Crystal  System  Method  Remark  Initial-state Ga 1s binding energy relative to the average for gallium in the defect-free film [eV]  Change in the atom's initial-state Ga 1s binding energy on introducing the defect [eV]
InGaZnO4 (amorphous)  Ga atom (bonded to 4 O; 3.51 Å from the defect) at an O vacancy holding one H (charge -1; as H on metal; the missing O was bonded to 2 In, 1 Ga and 1 Zn; nearest metals In at 1.6 Å, In at 2.0 Å, Zn at 2.2 Å, Ga at 3.3 Å and Ga at 3.4 Å)  DFT-r2SCAN  not checked against measurements; a learned potential made the glass; metals trap two of the electrons, and in HSE06 such forms are almost never as stable as charge +1; without the cell's charged background, about 0.2 eV higher per unit of positive charge; with the core hole its sign may differ  -0.26  0.03
a-In–Ga–Zn–O with cation ratio In:Ga:Zn = 1:3:2  Ga atom (bonded to 4 O; 3.91 Å from the defect) at an O vacancy (charge +2; the missing O was bonded to 2 In and 2 Zn; nearest metals In at 2.0 Å, In at 2.2 Å, Zn at 2.7 Å, Zn at 3.2 Å and Zn at 3.7 Å)  DFT-r2SCAN  not checked against measurements; a learned potential made the glass; without the cell's charged background, about 0.2 eV higher per unit of positive charge; with the core hole its sign may differ  -0.20  -0.09
Ga2O3 (amorphous)  Ga atom (bonded to 5 O; to 6 O without the defect; 2.29 Å from the defect) at an O vacancy (charge 0; the missing O was bonded to 4 Ga; nearest metals Ga at 1.5 Å, Ga at 1.8 Å, Ga at 2.3 Å, Ga at 2.3 Å and Ga at 3.4 Å)  DFT-r2SCAN  not checked against measurements; a learned potential made the glass; with the core hole its sign may differ  -0.18  0.33